| Formula | Space group | Case | Functional | Volume [Å³ per atom] |
|---|---|---|---|---|
| Rb4O8ICl3 | Imm2 | - | GGA-PBEsol | 20 |
| ZrSnS₄ | No. 115 | -3% strain applied along the [001] axis | vdW-DF2 | 26 |
| SrCaAgMg | P21/m | - | GGA-PBEsol | 31 |
| Sc₅Co₄Pb | No. 123 | - | GGA-PBEsol | 16 |
| Al₉Y₃N₂ | No. 164 | - | HSE | 18 |
| Co₂WSi₂ | No. 139 | - | HSE | 12 |
| BaPdPO₆ | No. 149 | - | GGA-PBEsol | 13 |
| CuSn₂Sb₃ | No. 8 | ε_biax = -0.5% in the (001) plane | r²SCAN | 31 |
| Ga₄In₄P₅As₃ | No. 25 | - | GAM | 25 |
| Pb2MgCdSn2Se6 | C2 | -0.5% biaxial strain in the (010) plane | HSE | 26 |
| NbMoTe₄ | No. 164 | ε_biax = +2% in the (0001) plane | rev-vdW-DF2 | 27 |
| In₃GaAs₂Sb₂ | No. 38 | ε_biax = +1% in the (010) plane | r²SCAN | 31 |